First-principles data

Compound  System  Method  Remark  Thermochemical reaction threshold ΔE(0 K) [eV]
the gas-phase dissociative ionization e⁻ + C2F5CH=CH2 → C2F5 + C2H3⁺ + 2 e⁻  parent molecule: 3,3,4,4,4-pentafluoro-1-butene  CCSD(T)//ωB97X-D3(BJ)  -  13.19
gas-phase dissociative electron attachment e⁻ + SePhCl → SePh + Cl⁻  -  B2GP-PLYP-D3(BJ)//ωB97X-D3(BJ)  not checked against measurements  -1.03
the gas-phase dissociative electron attachment e⁻ + HfCl4(OH2) → HfCl3(OH2)⁻ + Cl  -  CCSD(T)//ωB97X-D3(BJ)  not checked against measurements  3.89
gas-phase dissociative electron attachment e⁻ + MgCp(OSiMe3) → MgCp + OSiMe3⁻  -  B2GP-PLYP-D3(BJ)//ωB97X-D3(BJ)  not checked against measurements  2.12
gas-phase ion-pair formation e⁻ + PtCl2(cod) → PtCl(cod)⁺ + Cl⁻ + e⁻  cod: 1,5-cyclooctadiene  B2GP-PLYP-D3(BJ)//ωB97X-D3(BJ)  not checked against measurements  6.82
dipolar dissociation (DD) channel e⁻ + IrF(CO)3 → F⁻ + [Ir(CO)3]⁺ + e⁻ (gas phase)  -  CCSD(T)//ωB97X-D3(BJ)  not checked against measurements  8.98
gas-phase dissociative ionization e⁻ + GeCl3(hfac) → GeCl2(hfac)⁺ + Cl + 2 e⁻  hfac: hexafluoroacetylacetonato  ωB97M-V//ωB97X-D3(BJ)  not checked against measurements  10.39
the gas-phase dissociative electron attachment e⁻ + SiMe3(OiPr) → SiMe2(OiPr)⁻ + CH3  -  CCSD(T)//ωB97X-D3(BJ)  not checked against measurements  2.94
the gas-phase dissociative ionization e⁻ + Bi(NMe2)3 → Bi(NMe2)2 + NMe2⁺ (rearranged) + 2 e⁻  -  CCSD(T)//ωB97X-D3(BJ)  not checked against measurements  7.73
gas-phase ion-pair formation e⁻ + Rh(NMe2)2 → Rh(NMe2)⁻ + NMe2⁺ (rearranged) + e⁻  -  CCSD(T)//ωB97X-D3(BJ)  not checked against measurements  7.90
gas-phase ion-pair formation e⁻ + SbH2(OSiMe3) → SbH(OSiMe3)⁺ + H⁻ + e⁻  -  ωB97M-V//ωB97X-D3(BJ)  not checked against measurements  9.46
gas-phase dissociative ionization e⁻ + CoCl2(NHMe2) → CoCl(NHMe2) + Cl⁺ + 2 e⁻  -  CCSD(T)//ωB97X-D3(BJ)  not checked against measurements  16.68
gas-phase ion-pair formation e⁻ + Ta(NMe2) → Ta⁻ + NMe2⁺ (rearranged) + e⁻  -  CCSD(T)//ωB97X-D3(BJ)  not checked against measurements; an atom's spin-orbit lowering may be too small  9.32
gas-phase dissociative electron attachment e⁻ + CoCp(CO)(thf) → CoCp(thf)⁻ (as loosely held pieces) + CO  thf: tetrahydrofuran  r2SCAN-D4//ωB97X-D3(BJ)  not checked against measurements; a ground state's spin is unsure  1.99
gas-phase dissociative ionization e⁻ + Te(NH2)(OtBu) → Te(OtBu)⁺ + NH2 + 2 e⁻  -  r2SCAN-D4//ωB97X-D3(BJ)  not checked against measurements  10.04
gas-phase dipolar dissociation e⁻ + Sc(iPr)Cl2 → ScCl2⁻ + iPr⁺ + e⁻  -  ωB97M-V//ωB97X-D3(BJ)  not checked against measurements; unsure, as CCSD(T) disagrees  8.32
gas-phase dissociative electron attachment e⁻ + SnMe3Et → SnMe3 + C2H5⁻  -  CCSD(T)//ωB97X-D3(BJ)  not checked against measurements  3.08
the gas-phase dissociative ionization e⁻ + MoCl5(NiPr2) → MoCl5⁺ + NiPr2 + 2 e⁻  -  ωB97M-V//ωB97X-D3(BJ)  not checked against measurements; spin-contaminated  10.55
gas-phase dissociative ionization e⁻ + LaCl2(OtBu) → LaCl2 + OtBu⁺ (rearranged) + 2 e⁻  -  PBE0-D3(BJ)//ωB97X-D3(BJ)  not checked against measurements  10.81
gas-phase dissociative electron attachment e⁻ + NiMe2(tmeda) → NiMe(tmeda) + CH3⁻  tmeda: tetramethylethylenediamine  B2GP-PLYP-D3(BJ)//ωB97X-D3(BJ)  not checked against measurements  1.79
gas-phase dissociative ionization e⁻ + Co(acac)(C4H6) → Co(C4H6)⁺ + acac + 2 e⁻  acac: acetylacetonato, ligand: butadiene  ωB97M-V//ωB97X-D3(BJ)  not checked against measurements; spin-contaminated  10.57
gas-phase dissociative ionization e⁻ + Ti(CH2tBu)Cl3 → TiCl3⁺ + CH2tBu + 2 e⁻  -  PBE0-D3(BJ)//ωB97X-D3(BJ)  not checked against measurements  11.06
gas-phase dissociative ionization e⁻ + Ti(NMe2)3(SMe) → Ti(NMe2)3⁺ + SMe + 2 e⁻  -  r2SCAN-D4//ωB97X-D3(BJ)  not checked against measurements  8.86
the gas-phase dissociative electron attachment e⁻ + NiCpF → NiF + Cp⁻  -  CCSD(T)//ωB97X-D3(BJ)  not checked against measurements  2.22